First-principles data

| formula | space group | method | bulk modulus [GPa] |
|---|---|---|---|
| cubic GaCoCrRu | F-43m | MACE-MPA-0 (machine-learned potential) | 181 |
| orthorhombic trizinc dinitride | Fmmm | PET-MAD-S 1.6 (machine-learned potential) | 143 |
| trigonal Al3B5Sb5As3 | P3m1 | PET-OMAD-S (machine-learned potential) | 80 |
| rhombohedral TaNi2YO6 | R3 | r2SCAN meta-GGA | 168 |